First-principles data

InGaZnO4 (amorphous, quench rate = 3 K/ps), O atom (bonded to 2 Ga and 1 Zn; 3.78 Å from the defect) at an O vacancy (charge +2; the missing O was bonded to 1 In, 1 Ga and 2 Zn; nearest metals Ga at 1.9 Å, In at 2.1 Å, Zn at 2.5 Å, Zn at 2.5 Å and In at 3.7 Å) by r²SCAN (remark: such values missed their lab check; a learned potential made the glass) => quadrupole coupling C_Q of ¹⁷O 5.50 MHz, field-gradient asymmetry η 0.59